Computed values

At the rev-vdW-DF2 level, an ordered monolayer of the phosphonic acid C7H9O3P (R-PO(OH)2 → RPO3H* + H*, R = benzyl, H* on a surface anion) on clean monoclinic ZrO2(-111) (1-molecule cell, 2.25 molecules/nm²) (remark: this kind of calculation missed its lab check; such changes were mostly too negative; protons moved, so the layer isn't quite the equation's product) shows a change in work function on coating (the step in the vacuum level, with no band bending) of -0.68 eV.